DFT results

According to rVV10+SOC, C14H10Br4FeS9 [P-1] has a net spin moment of 0.13 μB per atom. At the OFR2 level, tetragonal Nb<sub>3</sub>Mn<sub>2</sub>Pd [P4/mmm, #123] shows a N(E) within ~0.2 eV of E<sub>F</sub> of 0.527 states/eV per atom. At the r²SCAN level, orthorhombic ordered Cd<sub>0.2</sub>Mg<sub>0.8</sub>S<sub>0.4</sub>Se<sub>0.6</sub> [Imm2, #44] (remark: doubtful) shows a m<sub>h</sub>* (harmonic average over directions) of 0.705 m0. At the r²SCAN level, rhombohedral Ag<sub>3</sub>Cu<sub>2</sub>NiIn<sub>2</sub> [R3m, #160] (at 5 GPa) shows a N(E) within ~0.2 eV of E<sub>F</sub> of 0.278 states/eV per atom. At the HSE06 level, orthorhombic SrCrO<sub>4</sub> [Pnma, #62] shows a median of the energy distribution of optical transitions of 7.635 eV. According to SevenNet-0 (machine-learned potential), Cu4Ag5 [I4/mmm] has a heat of formation of 0.09 eV per atom. At the r2SCAN+rVV10 level, trigonal VPt<sub>4</sub>S<sub>6</sub>Se<sub>4</sub> [P3m1, #156] shows a net spin moment of 0.08 μB per atom. At the HSEsol level, a nanosheet of ordered PbS<sub>0.5</sub>Se<sub>0.5</sub> (+1.6% in-plane biaxial strain) (remark: doubtful) shows an EA of 2.96 eV.